Calculations on a monoclinic CsLiPbSe2(100) slab (C2/m) (7.6 Å thick film) with DFT-r2SCAN yield a surface energy of 0.06 J m-2. Calculations on the (0001) surface of Ti6Bi2N (P-3m1) (9.6 Å film) with DFT-PBEsol yield a surface energy of 1.58 J m-2. Calculations on a rhombohedral RuTlF6(11-20) slab (R-3m) (3.8 Å thick film) with DFT-HSE06 (remark: doubtful: it includes the strain energy of another functional's geometry) yield a surface energy of 0.05 J m-2. With DFT-HSE06, we obtain for a tetragonal InGaAl2P4(100) slab (I-42m) (13.9 Å thick film) a surface energy of 1.17 J m-2. With DFT-r2SCAN, we obtain for an orthorhombic MgZn4O5(010) slab (Immm) (4.3 Å thick film) a surface energy of 0.89 J m-2. With PET-OMat-S (machine-learned potential), we obtain for a hexagonal CsSnSb(11-20) slab (P6_3mc) (4.5 Å thick film) a surface energy of 0.21 J m-2. Calculations on a rhombohedral MgSn4Te5(11-20) slab (R-3m) (6.6 Å thick film) with vdW-DF-cx (remark: doubtful: it includes the strain energy of another functional's geometry) yield a surface energy of 0.60 J m-2. Calculations on a rhombohedral Pb2SeTe(11-20) slab (R3m) (6.5 Å thick film) with SOGGA yield a surface energy of 0.36 J m-2.